Task: estimate the PBEsol result for triclinic Sn₃GeRuP₄ [P1] (remark: doubtful).
Answer: ε(0) 26.1

Q: What does r2SCAN give for monoclinic Sr₂Ca₄TeSe₂S₃ [C2]?
A: The ε(0) is 12.3.

Task: estimate the r2SCAN result for rhombohedral CdHfO₃ [R-3].
Answer: ε(0) 15.2

Q: What does PBEsol give for triclinic KSeO₄ [P-1]?
A: The ε(0) is 5.7.

Task: estimate the r2SCAN result for trigonal CsCdYF₆ [P312].
Answer: ε(0) 5.7

Q: What does PBEsol give for SrSnS2 [R-3m] (remark: doubtful)?
A: The ε(0) is 41.5.

Task: estimate the PBEsol result for rhombohedral Li₇TaO₆ [R3] (-1.2% strain applied along the [0001] axis).
Answer: ε(0) 12.7

Task: estimate the r2SCAN result for CsVOCl4 [C2].
Answer: ε(0) 5.8

Q: What does r2SCAN give for monoclinic La₃YO₆ [Cm]?
A: The ε(0) is 25.1.

Q: What does r2SCAN+D3(BJ) give for orthorhombic ordered Cd₀.₂₅Zn₀.₇₅S [Amm2]?
A: The ε(0) is 8.6.

Q: What does PBEsol give for tetragonal CsMg₂Cd₂P₃ [P4mm] (remark: doubtful)?
A: The ε(0) is 17.8.

Q: What does PBEsol give for rhombohedral CsClF₂ [R-3m]?
A: The ε(0) is 6.5.

Q: What does PBEsol give for orthorhombic BaPbLu₄O₈ [Amm2] (biaxially strained by -1.5% in the (001) plane)?
A: The ε(0) is 28.2.

Q: What does r2SCAN+D3(BJ) give for tetragonal Ba₂InO₃Br [P4/nmm] (+2% (001) biaxial strain, out-of-plane dimension fixed)?
A: The ε(0) is 26.1.

Q: What does r2SCAN give for monoclinic Ga₄SiO₈ [C2/m]?
A: The ε(0) is 10.6.

Task: estimate the PBEsol result for monoclinic Ag₂ZnSiS₂Se₂ [C2] (remark: doubtful).
Answer: ε(0) 10.6

Q: What does PBEsol give for orthorhombic Zn₃Se₂Te [Imm2] (biaxially strained by +3% in the (001) plane) (remark: doubtful)?
A: The ε(0) is 11.4.

Q: What does r2SCAN give for monoclinic MgZn₅Te₂Se₄ [Cm] (remark: doubtful)?
A: The ε(0) is 9.5.

Task: estimate the N12 result for cubic ZrRuTe [F-43m] (remark: doubtful).
Answer: ε(0) 26.3

Q: What does r2SCAN+D3(BJ) give for tetragonal Sc₂Hf₂O₅Se₂ [I4/mmm]?
A: The ε(0) is 24.1.

Task: estimate the PBEsol result for orthorhombic MgPbTi₂O₆ [Pmm2].
Answer: ε(0) 23.4

Q: What does r2SCAN give for SrCdS2O8 [R-3] (on the lattice of SrMgS2O8)?
A: The ε(0) is 7.8.

Task: estimate the PBEsol result for rhombohedral Ca₃MoO₆ [R3].
Answer: ε(0) 17.9

Task: estimate the PBEsol result for triclinic RbLi₂BiBr₃Cl₃ [P1] (biaxially strained by +1% in the (100) plane).
Answer: ε(0) 9.3